| formula | space group | system | functional | remark | result |
|---|---|---|---|---|---|
| tetragonal CsSr$_{3}$Ni$_{8}$Ge$_{2}$As$_{6}$ | P4/mmm | - | r²SCAN | - | shear modulus 29 GPa; Young's modulus 74 GPa |
| ErCl2 | F-43m | - | r²SCAN+D4 | - | shear modulus 16 GPa; Young's modulus 40 GPa |
| orthorhombic LiZn$_{2}$BS$_{4}$ | Pna2$_{1}$ | - | a calculation of effective masses (r²SCAN on HSE06's structure, without spin-orbit coupling) | - | density-of-states mass of the electrons 0.31 mₑ; density-of-states mass of the holes 1.06 mₑ; mean hole mass 0.84 mₑ; electrons' least distance to the next band, among the states near their edge 0.14 eV; electron mass in the lightest direction 0.20 mₑ; electron mass in the heaviest direction 0.47 mₑ |
| Y6AuTe5 | P-3m1 | (01-14)-oriented surface | r²SCAN | on (01−14), next to Au and Y | energy of H2's fragments side by side in r2SCAN -0.73 eV |
| monoclinic SrBe$_{4}$O$_{5}$ | C2 | - | HSE06 | - | computed least direct gap 6.12 eV |
| orthorhombic Bi$_{3}$SbS$_{6}$ | Pmc2$_{1}$ | - | HSE06 | - | computed least direct gap 1.88 eV |
| tetragonal NdCoSi | P4/nmm | spin-unpolarized | r²SCAN+rVV10 | - | volume 19 Å³ per atom |
| Cr9S14 | P6/m | - | r²SCAN | - | density 2.75 g/cm³; energy above competing phases 74 meV/atom; cohesive energy 4.11 eV/atom; states at Fermi level 0.15 per eV per atom |
| Bi2AuTe5 | R-3m | - | r²SCAN+D4 | - | volume 31 Å³ per atom |
| monoclinic LiY$_{2}$AsO$_{6}$ | P2$_{1}$/c | - | HSE06 | - | computed band gap 6.4 eV |
| monoclinic CsLiAl$_{2}$Te$_{2}$Se$_{2}$ | C2/m | - | r²SCAN+rVV10 | - | formation energy -1.1 eV per atom |
| LaZnPO | P4/nmm | (101) surface | r²SCAN | - | surface energy 0.9 J/m² |